DFT results

formula & space group & case & method & remark & result \\
\hline
InGaZnO₄ & P2/m & Hᵢ-Sn_Ga associate, chemically ordered alloy & PBE0 & - & (0/2+) transition level above the valence band 3.23 eV \\
α-quartz SiO₂ & P3₂21 & Oᵢ-Hf_Si associate & r2SCAN & Hf_Si–O_i(+1) is lower with its parts further apart & (+/2+) double donor level above the valence band 0.38 eV; (0/+) donor level above the valence band 0.48 eV \\
ZnSe & - & Hᵢ-V_Zn associate & r2SCAN & the host may rearrange around v_Zn–H_i(+1) & (-/+) transition level above the valence band -0.14 eV \\
La2ZnTiO6 & P21/c & Zn vacancy & HSE06 & - & (2-/2+) transition level above the valence band 0.81 eV; (2-/2+) transition level below the conduction band 3.88 eV \\
chalcopyrite AgInS2 & I-42d & interstitial H & r2SCAN with HSE06 band edges & - & (0/+) donor level above the valence band 1.44 eV; (0/+) donor level below the conduction band 0.02 eV \\
monoclinic HfO₂ & - & Mg_Hf-In_Hf associate & r2SCAN & - & (3-/-) transition level above the valence band 0.88 eV \\
monoclinic fergusonite LuNbO₄ & - & point defect Nbᵢ & HSE06 & - & (+/2+) double donor level above the valence band 2.98 eV; (+/2+) double donor level below the conduction band 2.24 eV; (0/+) donor level above the valence band 3.91 eV; (0/+) donor level below the conduction band 1.31 eV; (-/0) acceptor level above the valence band 4.26 eV; (-/0) acceptor level below the conduction band 0.97 eV \\
Si₂(CN₂)N₂ & Aea2 & point defect Ge_C & DD-RSH-CAM & - & (+/2+) double donor level above the valence band 0.19 eV; (+/2+) double donor level below the conduction band 7.28 eV; (0/+) donor level above the valence band 1.34 eV; (0/+) donor level below the conduction band 6.12 eV; (-/0) acceptor level above the valence band 3.73 eV; (-/0) acceptor level below the conduction band 3.73 eV \\
Bi₂Ge₂S₅ & P3̄m1 & point defect V_S, on the 1a site, fractional coordinates 0, 0, 0 & DD-RSH-CAM & further charges may be stable; By its imaginary polar vibration the perfect crystal would distort at 0 K, and these numbers are for the undistorted form & (+/2+) double donor level above the valence band 0.78 eV; (+/2+) double donor level below the conduction band 0.00 eV; (0/+) donor level above the valence band 0.78 eV; (0/+) donor level below the conduction band 0.00 eV \\
luzonite-type In₃GaAs₄ & P4̄3m & point defect V_In & r2SCAN+rVV10 with HSE06 band edges & further charges may be stable & (3-/+) transition level above the valence band 0.57 eV; (3-/+) transition level below the conduction band 0.02 eV \\
Bi₂MgO₄ & C2/m & point defect Li_Mg & HSE06 & further charges may be stable & (-/+) transition level above the valence band 0.43 eV; (-/+) transition level below the conduction band 2.80 eV \\
AgZnPS4 & Pna21 & S on Zn's site & HSE06 & - & (0/+) donor level above the valence band 0.21 eV; (0/+) donor level below the conduction band 3.19 eV; (-/0) acceptor level above the valence band 1.77 eV; (-/0) acceptor level below the conduction band 1.62 eV; (2-/-) double acceptor level above the valence band 2.03 eV; (2-/-) double acceptor level below the conduction band 1.36 eV \\